Calculated properties

hybrid DFT (HSE06) predicts that interstitial Pt in BiSbTe3 (P2/m) (an ordered alloy) (remark: this charge state isn't settled) has a distance from the Pt atom to its nearest neighbour, Te (charge +4) of 2.72 Å.